formula, symmetry, theory, vibrational free energy (50 K) [meV/atom], vibrational free energy (100 K) [meV/atom], vibrational free energy (200 K) [meV/atom], vibrational free energy (298 K) [meV/atom], vibrational free energy (600 K) [meV/atom], vibrational free energy (1000 K) [meV/atom]
CrCuSe2, R3m, r2SCAN meta-GGA, 30, 25, 6, -25, -163, -404
CuPr2BaO5, P4/mbm, r2SCAN meta-GGA, 49, 46, 33, 11, -97, -297
AuCs5Br4, I4/mmm, r²SCAN+rVV10, 7, -6, -49, -105, -320, -665
ordered Ba0.25Ca0.75Te, P6_3/mmc, r²SCAN+rVV10, 20, 14, -13, -52, -214, -489
Cu3SbSe4, I-42m, r2SCAN meta-GGA, 24, 18, -6, -42, -195, -458
SrB2O4, P21/c, r2SCAN meta-GGA, 109, 108, 102, 92, 33, -94
CaVF6, P-1, r²SCAN+U, 52, 49, 35, 13, -95, -295
CsSb2S4, P-1, r²SCAN+rVV10, 29, 23, -1, -35, -184, -440
InBi2YO6, P2_1/c, r2SCAN meta-GGA, 50, 47, 33, 11, -97, -298
CoRb2O3, Cmce, r²SCAN+U, 47, 43, 25, -2, -125, -344
Y2O4, C2/m, r2SCAN meta-GGA, 64, 63, 55, 39, -46, -215
N2O4, P2_1/c, r²SCAN+rVV10, 111, 108, 95, 75, -14, -179
BaMg2(PO4)2, R-3, r2SCAN meta-GGA, 89, 87, 80, 66, -7, -156
Mg2Al3CrS8, R-3m, r2SCAN meta-GGA, 50, 48, 38, 19, -79, -266
L11 CuPt, -, r2SCAN meta-GGA, 26, 21, 0.0, -33, -178, -430
Fe2Cu2Sr3O5Se2, I4/mmm, r2SCAN meta-GGA, 42, 39, 22, -4, -125, -344